Simulation summary

## Ag2CuPt5 (No. 139)
r2SCAN meta-GGA results
density of states at the Fermi energy including spin-orbit interaction: 0.89 per eV per atom

## Ba2InTiSe5 (Cmc21)
r²SCAN+rVV10 results
shear modulus G: 24.5 GPa
Young modulus: 61.8 GPa
Poisson coefficient: 0.26
mass per unit volume: 5.45 g/cm3
K: 42.2 GPa
universal anisotropy index A^U: 0.27